First-principles data

Formula & Symmetry & Theory & Result \\
\hline
Sn$_3$AsTe$_2$ & C2/c, #15 & r2SCAN+rVV10 & occupied As 4p band center relative to the Fermi level -2.98 eV; per-atom electron population of the occupied Te(5s) states 1.8; occupied Te 5s band center relative to the Fermi level -11.44 eV; per-atom electron population of the occupied Te(5p) states 4.2; occupied Te 5p band center relative to the Fermi level -3.03 eV \\
Ge$_5$Te$_6$ & R$\bar{3}$m, #166 & r2SCAN+rVV10 & occupied Te 5p band center relative to the Fermi level -2.89 eV \\
CuSn$_2$S$_4$ (copper tin sulfide) & Fd$\bar{3}$m, #227 & DFT (r2SCAN) & occupied S 3p band center relative to the Fermi level -4.24 eV \\
BiUTe (bismuth uranium telluride) & P4/nmm, #129 & r2SCAN+rVV10 & occupied U 5f band center relative to the Fermi level -0.38 eV; per-atom electron population of the occupied Te(5s) states 1.6; occupied Te 5s band center relative to the Fermi level -11.29 eV; per-atom electron population of the occupied Te(5p) states 4.3; occupied Te 5p band center relative to the Fermi level -2.98 eV \\
Zr$_2$CBi & R$\bar{3}$m, #166 & DFT (r2SCAN) & occupied Bi 6p band center relative to the Fermi level -3.41 eV \\
SrLaPd$_2$P$_2$ (strontium lanthanum palladium phosphide) & P6$_3$/mmc, #194 & DFT (r2SCAN) & occupied P 3p band center relative to the Fermi level -2.88 eV \\
LaNiRhAsP & P4/nmm & DFT (r2SCAN) & occupied Rh 4d band center relative to the Fermi level -3.13 eV; per-atom electron population of the occupied As(4s) states 1.6; occupied As 4s band center relative to the Fermi level -11.56 eV; per-atom electron population of the occupied As(4p) states 3.5; occupied As 4p band center relative to the Fermi level -4.28 eV; per-atom electron population of the occupied P(3p) states 3.5 \\
intermetallic Ba$_2$Al$_2$Bi$_3$ & C2/m, #12 & r2SCAN+rVV10 & occupied Bi 6p band center relative to the Fermi level -2.44 eV \\
AgSb2S4 & C2/c & DFT (r2SCAN) & occupied S 3p band center relative to the Fermi level -3.15 eV \\
LaPdGeP & P4/nmm & DFT (r2SCAN) & occupied Ge 4s band center relative to the Fermi level -9.13 eV; per-atom electron population of the occupied Ge(4p) states 2.7; occupied Ge 4p band center relative to the Fermi level -3.60 eV; per-atom electron population of the occupied P(3p) states 3.7; occupied P 3p band center relative to the Fermi level -2.62 eV \\
CsRhUSe$_3$ (cesium rhodium uranium selenide) & Cmcm, #63 & r2SCAN+rVV10 & occupied U 5f band center relative to the Fermi level -0.97 eV; per-atom electron population of the occupied Se(4p) states 4.4; occupied Se 4p band center relative to the Fermi level -3.24 eV \\
Pu$_3$Br$_3$Cl$_4$ & I$\bar{4}$3d, #220 & r2SCAN+U & occupied Cl 3p band center relative to the Fermi level -5.38 eV \\
La$_6$AgTe$_8$ (lanthanum silver telluride) & R$\bar{3}$, #148 & r2SCAN+rVV10 & occupied Te 5s band center relative to the Fermi level -11.85 eV; per-atom electron population of the occupied Te(5p) states 4.5; occupied Te 5p band center relative to the Fermi level -3.49 eV \\
AuGaTe$_2$ (gold gallium telluride) & Pna2$_1$, #33 & r2SCAN+rVV10 & occupied Te 5s band center relative to the Fermi level -12.00 eV; per-atom electron population of the occupied Te(5p) states 4.3; occupied Te 5p band center relative to the Fermi level -3.51 eV \\
Cu$_3$TeS$_4$ & Pmn2$_1$, #31 & DFT (r2SCAN) & occupied S 3p band center relative to the Fermi level -3.90 eV \\
LaYCu2Bi4 & P4mm & r2SCAN+rVV10 & occupied Cu 3d band center relative to the Fermi level -3.26 eV; per-atom electron population of the occupied Bi(6s) states 1.7; occupied Bi 6s band center relative to the Fermi level -11.21 eV; per-atom electron population of the occupied Bi(6p) states 3.5; occupied Bi 6p band center relative to the Fermi level -2.95 eV \\
BaIn$_2$As$_2$ (barium indium arsenide) & P6$_3$/mmc, #194 & r2SCAN+rVV10 & occupied As 4s band center relative to the Fermi level -11.00 eV; per-atom electron population of the occupied As(4p) states 4.1; occupied As 4p band center relative to the Fermi level -2.90 eV \\
CuAu-type copper indium diselenide & - & r2SCAN+rVV10 & occupied Se 4p band center relative to the Fermi level -3.75 eV \\
Rb5Np2Cl12 & P-1 & r2SCAN+U & occupied Cl 3p band center relative to the Fermi level -2.57 eV \\
HfTi3As2P2 & P3m1 & DFT (r2SCAN) & occupied As 4p band center relative to the Fermi level -3.40 eV; per-atom electron population of the occupied P(3p) states 3.8; occupied P 3p band center relative to the Fermi level -4.22 eV \\
BaLaPdS$_3$ (barium lanthanum palladium sulfide) & Cmcm, #63 & r2SCAN+rVV10 & occupied Pd 4d band center relative to the Fermi level -2.39 eV; per-atom electron population of the occupied S(3p) states 4.9; occupied S 3p band center relative to the Fermi level -2.56 eV \\
Ba$_3$MnPuS$_6$ (barium manganese plutonium sulfide) & R$\bar{3}$c, #167 & r2SCAN+rVV10 & occupied Pu 5f band center relative to the Fermi level -1.88 eV; per-atom electron population of the occupied S(3p) states 5.1; occupied S 3p band center relative to the Fermi level -2.68 eV \\
intermetallic Ca$_3$SnBi$_4$ & Pmn2$_1$, #31 & r2SCAN+rVV10 & occupied Bi 6p band center relative to the Fermi level -2.15 eV \\
La4GeSb2Se & P2/m & r2SCAN+rVV10 & occupied Se 4p band center relative to the Fermi level -3.67 eV \\